When Y-doped layered hexagonal Zn₀.₆₇Mg₀.₃₃O with charge-compensating cation vacancies (Y on 4.17%, vacancies on 2.08% of cation sites), layers held flat (unstressed, disorder represented by a single Zn₂₉Mg₁₆Y₂O₄₈ quasirandom cell) is calculated with LDA (remark: the same calculation in HSE06 missed its lab check), the calculated band gap (counting any defect levels) is 1.52 eV. We ran HSE06 on wurtzite AlN containing 33.3 at.% gallium relative to total cations (unstressed, disorder represented by a single Al₃₂Ga₁₆N₄₈ quasirandom cell) (remark: this method missed its lab check) and found that its calculated band gap (counting any defect levels) is 4.73 eV. When tetragonal (P42/nmc) HfO2 with Sc on 3.12% of the cation sites and H on 1.56% of the anion sites (stress-free, one quasi-random Hf31ScO63H cell) is calculated with HSE06 (remark: not checked against measurements), the calculated band gap (counting any defect levels) is 6.00 eV. We ran HSE06 on r2SCAN+rVV10 geometries on Ce-substituted Hf₀.₅Zr₀.₅O₂ with the tetragonal P42/nmc structure and an Ce cation fraction of 6.25% (coherent with the (111) plane of the polar phase at 0% biaxial strain, in its own most stable orientation, one SQS supercell (Hf₁₅Zr₁₅Ce₂O₆₄)) (remark: not checked against measurements) and found that its calculated band gap (counting any defect levels) is 4.29 eV. When Sr-doped, O-deficient anatase TiO₂ (1 Sr_Ti + 1 V_O in 8 f.u.) (stress-free P1 structure, lowest-energy arrangement identified) is calculated with HSE06 on r2SCAN+rVV10 geometries (remark: not checked against measurements; the anatase cell is probably only metastable; the anatase cell is partly reconstructed), the calculated band gap is 4.14 eV. We ran HSE06 on r2SCAN+rVV10 geometries on the (314̄0)-oriented 180° domain wall in SiC with the wurtzite structure (IDB* with kinks 3.5 u.c. apart, migration step = shift of the existing kinks) (remark: not checked against measurements; small changes of the gap are unreliable) and found that its calculated band gap (of a single domain, on the supercell's k-mesh) is 3.24 eV, its calculated band gap (with the walls, on the supercell's k-mesh) is 3.29 eV, its valence band edge relative to a single domain's is 0.01 eV and its conduction band edge relative to a single domain's is 0.06 eV. When Hf₀.₅Zr₀.₅O₂ + 6.25 at.% Gd (cation basis), orthorhombic Pbca, antipolar, with 1.56% of O sites empty to balance the dopant charge (coherent with the (111) plane of the polar phase at +2% biaxial strain, in its own most stable orientation, one SQS supercell (Hf₁₅Zr₁₅Gd₂O₆₃)) is calculated with HSE06 on r2SCAN+rVV10 geometries (remark: not checked against measurements; 4f levels left out), the calculated band gap (counting any defect levels) is 5.17 eV. When titanium-doped Hf₀.₅Zr₀.₅O₂, orthorhombic, space group Pbcn (No. 60), 9.38% cation-site doping (unstressed, disorder represented by a single Zr₁₅Hf₁₄Ti₃O₆₄ quasirandom cell) is calculated with HSE06 on r2SCAN+rVV10 geometries (remark: not checked against measurements), the calculated band gap (counting any defect levels) is 5.24 eV. When scandium-doped Hf₀.₅Zr₀.₅O₂, monoclinic P21/c polymorph, 12.5% cation-site substitution, 3.12% of O sites vacant as compensation (coherent with the (111) plane of the polar phase at +2% biaxial strain, in its own most stable orientation, one SQS supercell (Hf₁₄Zr₁₄Sc₄O₆₂)) is calculated with GGA-PBEsol (remark: not checked against measurements), the calculated band gap (counting any defect levels) is 3.59 eV. We ran LDA on Hf₀.₅Zr₀.₅O₂:Ti (6.25 cat%) in the monoclinic P21/c phase (coherent with the (111) plane of the polar phase at +3% biaxial strain, in its own most stable orientation, one SQS supercell (Hf₁₅Zr₁₅Ti₂O₆₄)) (remark: not checked against measurements) and found that its calculated band gap (counting any defect levels) is 3.18 eV. We ran HSE06 on r2SCAN+rVV10 geometries on polar orthorhombic (Pca21) HfO₂ with Nd on 12.5% of the cation sites and compensating vacancies on 3.12% of the O sites (stress-free, single Hf₂₈Nd₄O₆₂ special quasirandom structure, lowest-barrier path found without constraints for polarization reversal in 32 formula units) (remark: the polar phase is strongly distorted; 4f levels left out) and found that its calculated band gap (at the transition state) is 5.34 eV. When P21/c Hf₀.₅Zr₀.₅O₂ with 6.25% of the cations replaced by Al and 6.25% by Ta (coherent with the (001) plane of the polar phase at -2% biaxial strain, in its own most stable orientation, one SQS supercell (Hf₁₄Zr₁₄Al₂Ta₂O₆₄)) is calculated with r²SCAN (remark: not checked against measurements), the calculated band gap (counting any defect levels) is 4.07 eV.